## gas-phase dissociative ionization e⁻ + MoO2(Me-amd)2 → MoO2(Me-amd) + Me-amd⁺ (rearranged) + 2 e⁻, Me-amd: N,N'-dimethylacetamidinato
PBE0-D3(BJ)//ωB97X-D3(BJ) results
remark: not checked against measurements
thermochemical threshold Eth(0 K): 10.92 eV

## intermediate minimum on the potential energy surface for the gas-phase ligand exchange TiCl₄ + AlI₃ → TiCl₃I + AlClI₂, singlet, with both the old and the new bonds
ωB97X-D3(BJ) results
S − S(separated reactants) at 298 K and 1 bar: -159.0 J/(mol K)
Hirshfeld partial charge summed over the first reactant's atoms: -0.02 e

## thermal ALD of CuAl2 on Al-terminated θ-CuAl2(001) from Cu(dmap)2, then Al(CH3CH(CH2)CH3)3, doses: 10 Pa for 2 s then 100 Pa for 10 s, with 5 s purges, dmap: 1-dimethylamino-2-propoxide
a mean-field microkinetic model on RPBE//rev-vdW-DF2 (worse than guessing on published processes) results
remark: this model missed its lab check; the precursor already loosens a ligand as it lands; the model has no sink for the precursor's carbon, so any that stays limits growth; saturation is unsure, as dense layers rebuild the surface; no growth of CuAl2, with solid C favoured; that may be false, as this functional puts deposition too far uphill
net areal density of Al atoms added per cycle at 300 °C: 0.00 atoms/nm²
net areal density of Cu atoms added per cycle at 300 °C: 0.00 atoms/nm²
net areal density of Al atoms added per cycle at 400 °C: 0.00 atoms/nm²
net areal density of Cu atoms added per cycle at 400 °C: 0.00 atoms/nm²

## amorphous InGaZnO4 with 6.9 OH per nm², reaction O-In(NMe2)2* + H2O → O-In(NMe2)(OH)* + HNMe2 (co-reactant's ligand exchange; following O-H* + In(NMe2)3 → O-In(NMe2)2* + HNMe2; the grafted In is bonded to one O and one OH of the surface), 1.16 nm² cell
transition-state theory on r2SCAN+rVV10 results
remark: this method missed its lab check on barriers; a barrierless path may exist; one patch of a glass that a learned potential made; the products lie above the transition state
base-10 logarithm of the rate constant (s⁻¹) at 100 °C, with the adsorbed state as the initial state: 9.6
base-10 logarithm of the rate constant (s⁻¹) at 200 °C, with the adsorbed state as the initial state: 10.2
base-10 logarithm of the rate constant (s⁻¹) at 300 °C, with the adsorbed state as the initial state: 10.6
base-10 logarithm of the rate constant (s⁻¹) at 400 °C, with the adsorbed state as the initial state: 10.9

## the reaction BH2OC(CH3)(CHC(CH3)(O))* → BHOC(CH3)(CHC(CH3)(O))* + H* on Cu(111)
r2SCAN+rVV10//rev-vdW-DF2 results
remark: not checked against measurements
reaction energy with each species adsorbed separately: 0.24 eV

## clean Ru(0001), C atom (bonded to 3 H and C; C-C 1.52 Å; one of 2 alike) of intact adsorbed AlEt3, coverage 0.99 per nm²
RPBE ΔSCF on r2SCAN+rVV10 geometries results
remark: its lab check passed, but had no case like this; partly dissociated, with a bond stretched by over 18%
C 1s core-level binding energy relative to EF (calibrated against one experimental peak): 284.34 eV

## bond scission of adsorbed CHCO that gives CHC* and O* on tungsten (110)
rev-vdW-DF2 results
remark: not checked against measurements
reaction energy with each species adsorbed separately: -2.06 eV

## gas-phase reaction CrO2(NH2)2 → CrO2(NH2) + NH2
a collision-limit estimate on ωB97M-V//PBE0-D3(BJ) results
remark: not checked against measurements; unsure, as CCSD(T) disagrees
log10 of an upper bound on the high-pressure rate constant in s⁻¹ at 200 °C: -8.4
log10 of an upper bound on the high-pressure rate constant in s⁻¹ at 300 °C: -3.8
log10 of an upper bound on the high-pressure rate constant in s⁻¹ at 400 °C: -0.6

## non-defect Ga-O bond near the interface of a-InGaZnO₄ covered by a-Al₂O₃, 2.3 Å into the amorphous InGaZnO4 from interface 1, total charge 0, reaction: among the atoms of Ga-O + H2, a step that breaks Ga-O, In-O, In-O, In-O, Zn-O, Zn-O, Zn-O, O-Al and H-H and forms In-O, In-O, Zn-O, Zn-H, Zn-O, O-H and O-Al
r2SCAN+rVV10 results
remark: one path at one site in one model; a more direct path may be much lower; may include a change elsewhere in the stack; not checked against measurements
forward activation energy: 1.01 eV
reverse activation energy: 0.31 eV

## β-phase Si₃N₄ (0001) surface with areal densities of 6.0 NH₂/nm² and 6.0 NH/nm², band of the N-H stretch of weakly hydrogen-bonded NH bonded to two Si (one mode per cell) at the reacting site after the step N-H* + Si(nPr)Cl3 → N-Si(nPr)Cl2* + HCl, 1.5 nm² cell
rev-vdW-DF2 results
remark: such values missed their lab check in r2SCAN+rVV10; the product may have lower forms
vibrational frequency in the harmonic approximation: 3339 cm⁻¹

## C on Se's site in free-standing monolayer 1T-ZrSe2
hybrid DFT (HSE06) results
remark: depends on the cell's size; such values missed their lab check
(0/+2) thermodynamic transition level above the valence band edge: 0.20 eV
(0/+2) thermodynamic transition level below the conduction band edge: 1.00 eV
CTL (+2/0) w.r.t. vacuum: -5.98 eV
(-2/0) thermodynamic transition level above the valence band edge: 0.52 eV
(-2/0) thermodynamic transition level below the conduction band edge: 0.68 eV
CTL (0/-2) w.r.t. vacuum: -5.66 eV

## 2D GeS (monolayer, SnS prototype), at +1% biaxial strain, uniform polarization reversal at fixed lattice, s is the path length over all atoms
r2SCAN+rVV10 results
remark: not checked against measurements
E(s = 0.23 Å) − E_initial: 113.7 meV per 4-atom cell
E(s = 0.47 Å) − E_initial: 434.6 meV per 4-atom cell
E(s = 0.72 Å) − E_initial: 619.1 meV per 4-atom cell
E(s = 1.21 Å) − E_initial: 285.8 meV per 4-atom cell
E(s = 1.57 Å) − E_initial: 247.9 meV per 4-atom cell